DFT results

formula  system  theory  remark  lower limit of log10 of the uptake-rate ratio Mo(110)/Si$_{3}$N$_{4}$ at 550 °C  upper limit of the log10 uptake-rate ratio Mo(110)/Si$_{3}$N$_{4}$ at 550 °C
clean Mo(110) vs. a-Si$_{3}$N$_{4}$, σ(NH$_{2}$) = 4.3 nm⁻², σ(NH) = 4.3 nm⁻²  initial uptake of MoCl5 after the inhibitor C6H6 (100 Pa; a layer with a one-molecule gap in each cell wherever it stays), precursor partial pressure 10 Pa  transition-state theory on rev-vdW-DF2//r2SCAN+rVV10 (no better than guessing on published processes)  this method missed its lab check on sticking probabilities; first steps on ideal surfaces, not a film's selectivity; one patch of a glass that a learned potential made; the limits are for a further step that takes 1 s or no time; the slab has a lower form; this approach missed its lab check on selectivity; uptake on Mo(110) may be too high; uptake on Si3N4 may be too high  0.4  1.4